First-principles data

## Sr5Bi3F (I4/mcm, tetragonal)
r2SCAN + SOC results
remark: The undoped crystal's own electrons and holes change the coefficient by 10 μV/K or more up to 10¹⁸ per cm³ at 300 K, up to 10¹⁹ at 600 K and up to 10¹⁹ at 900 K, and the second set's often at heavier doping and lower temperature too. Those values hang on the gap, and on giving electrons and holes the same relaxation time. r2SCAN usually makes a gap too narrow. HSE06 gives these bands a gap of 0.01 eV
Seebeck coefficient S (undoped, DOS scattering, 300 K): -124 μV/K
Seebeck coefficient S (undoped, DOS scattering, 600 K): -61 μV/K
Seebeck coefficient S (undoped, DOS scattering, 900 K): -24 μV/K

## MnPd4PtP (P4/mmm, tetragonal)
PBEsol results
ρa(300 K): 8.7 uOhm cm
c-axis resistivity at 300 K: 8.0 uOhm cm

## Ti2CN (P4/mmm, tetragonal)
r2SCAN results
bulk resistivity at room temperature: 15.0 uOhm cm

## Ba4HfO6 (R-3c), at 300 K
r2SCAN results
phonon frequency at 50% of cumulative κ_lat (grain size 100 nm): 59 cm⁻¹
phonon frequency at 90% of cumulative κ_lat (grain size 100 nm): 222 cm⁻¹

## Mg3Ta2O8 (C2/c, monoclinic), at 300 K
r2SCAN results
κL,a: 6.0 W/(m·K)
κL,b: 5.0 W/(m·K)
κ_lat (c axis): 5.1 W/(m·K)

## plattnerite (PbO2)
r2SCAN + SOC results
remark: The undoped crystal's own electrons and holes change the coefficient by 10 μV/K or more up to 10²⁰ per cm³ at 300 K, up to 10²¹ at 600 K and up to 10²¹ at 900 K, and the second set's often at heavier doping and lower temperature too. Those values, of which some even have their sign reversed, hang on the overlap, and on giving electrons and holes the same relaxation time. r2SCAN can close a real gap. HSE06 gives these bands a gap of 0.07 eV
thermopower S (undoped, T = 300 K): -25 μV/K
thermopower S (undoped, T = 600 K): -22 μV/K
thermopower S (undoped, T = 900 K): -20 μV/K

## γ-Ti3O5
r2SCAN+U results
saturation magnetisation μ_0M_s: 0.27 T

## HgZnTe2 (Pmn2_1, orthorhombic)
HSE06 + SOC results
undoped thermopower at 600 K with ∇T along a: -314 μV/K
undoped thermopower at 900 K with ∇T along a: -204 μV/K
Seebeck coefficient Sb of the undoped material at 600 K: -522 μV/K
Seebeck coefficient Sb of the undoped material at 900 K: -350 μV/K
c-axis Seebeck coefficient αc (undoped, T = 600 K): -436 μV/K
c-axis Seebeck coefficient αc (undoped, T = 900 K): -285 μV/K

## Ca3FeN3 (P6_3/m, hexagonal), at 600 K
r2SCAN results
κL,a: 2.7 W/(m·K)
κL,b: 2.7 W/(m·K)
κ_lat (c axis): 4.0 W/(m·K)

## Gd3GaO6 (Cmc2_1, orthorhombic)
r2SCAN and HSE06 results
remark: signs depend on the cell's orientation
piezoelectric matrix element d15 (strain-charge form): 6.0 pC/N
piezoelectric matrix element d24 (strain-charge form): 3.0 pC/N
piezoelectric matrix element d31 (strain-charge form): -0.3 pC/N
piezoelectric matrix element d32 (strain-charge form): -1.3 pC/N
piezoelectric matrix element d33 (strain-charge form): 1.2 pC/N

## Sc4V2O9 (P-3c1, trigonal)
r2SCAN+U and HSE06 results
ν of the strongest IR band: 429 cm⁻¹
IR intensity of the most intense mode: 3381 km/mol
total infrared intensity: 17721 km/mol
largest ωLO among the polar modes: 746 cm⁻¹

## Mg4VO5 (I4/m, tetragonal)
r2SCAN+U results
Mg phonon band center: 342 cm⁻¹
V phonon band center: 289 cm⁻¹
O phonon band center: 445 cm⁻¹

## Ba2Lu2O5 (Ima2), at 600 K
r2SCAN results
lattice thermal conductivity (kL): 1.5 W/(m·K)
monoisotopic lattice thermal conductivity: 1.5 W/(m·K)
lattice thermal conductivity at a crystallite size of 100 nm: 1.2 W/(m·K)
lattice thermal diffusivity αL: 0.66 mm²/s
CV/V: 2.23 MJ/(m³ K)
mode-heat-capacity-weighted average anharmonic linewidth as a percentage of frequency: 7.8

## SrLaMo2O8 (I-4, tetragonal)
r2SCAN+U and HSE06 results
single-crystal elastic constant C16: 21.3 GPa

## scheelite-type CaMoO4, at 600 K
r2SCAN results
force from third-order IFCs as % of that from second-order IFCs at classical thermal displacements: 20
4ph percentage of the scattering rate of heat-carrying modes: 13
percentage of κ_lat carried by phonon coherences: 26

## cubic perovskite PrAlO3
r2SCAN results
electron Fröhlich coupling constant: 1.88
electron-polaron binding energy Eb: 128 meV
electron-polaron mass m_pol: 0.59 mₑ
hole polaron coupling constant (Froehlich alpha): 3.04
polaron binding energy for holes: 210 meV
m_pol (holes): 2.9 mₑ